Computed values

With RPBE, we obtain for C on S's site next to Se on S's site in 2H-MoS2 in P63/mmc (2H polytype, at the measured lattice, charge 0, C3v symmetry) an average distance between the defect C atom and 3 neighboring Mo atoms of 2.021 angstrom.